Computed values

p(2×2) asymmetric-dimer phase of bare Si(100), band of the antisymmetric C-H stretch of CH3 bonded to N (the higher in wavenumber of 2 such; 2 modes per cell) at the reacting site after the step SiMe3(NMe2) → SiMe3* + NMe2*, in-plane cell area of 1.2 nm² by rev-vdW-DF2 (remark: not checked against measurements; the product may have lower forms) → surface-normal component of the infrared intensity per cell 8.8 km/mol